Calculated properties

formula	space group	case	theory	remark	energy relative to the Pbcn structure [meV/atom]
carbon diselenide	P4_2/mnm, No. 136	started as P42/mnm	r2SCAN+rVV10	-	11.43
carbon dioxide	P4_2/mnm, No. 136	started as P42/mnm	DFT-r2SCAN	doubtful: it includes the strain energy of another functional's geometry	-3.56
fluorite TiO2	Fm-3m	-	rSCAN	doubtful: it includes the strain energy of another functional's geometry	274.9
cubic ZrO2	Fm-3m	-	RPA@r2SCAN	-	2.58
anatase-type stannic oxide	-	-	vdW-DF-cx	doubtful: it includes the strain energy of another functional's geometry	83.98